Q: What does r2SCAN+rVV10 give for RuTeS in Pca21?
A: The total magnetic moment per atom is 0.00 μB/atom.

Task: estimate the r²SCAN result for the (101) surface plane of Rh₅IrSe₈ in #10.
Answer: specific surface energy 0.33 J/m2

Q: What does r²SCAN give for FeRh₂Zn in #139?
A: The total magnetic moment per atom is 1.14 μB/atom.

Q: What does r²SCAN give for Y₂S₃ in #167?
A: The total magnetic moment per atom is 0.00 μB/atom.

Q: What does r²SCAN give for WO₃ in #168?
A: The volumetric mass density is 6.73 g/cm^3, the formation energy with respect to competing phases is 10 meV per atom and the cohesive energy is 6.43 eV per atom.
Experiment gives WO3 (P21/c) a cohesive energy of 2439.8 kJ/mol (atomisation enthalpy at 298 K). Experiment gives WO3 (monoclinic, P21/c) a density of 7.2 g/cm³.

Task: estimate the PBEsol result for ε-Cu₃Sb.
Answer: volumetric mass density 9.06 g/cm^3, formation energy with respect to competing phases 71 meV per atom and total density of states (TDOS) at E_F 0.28 per eV per atom

Q: What does r²SCAN give for Zr₃Ge in #86?
A: The formation energy is -0.60 eV per atom.

Task: estimate the HSEsol result for La₁₆In₁₄SnRuO₄₈ in #2.
Answer: total magnetic moment per atom 0.00 μB/atom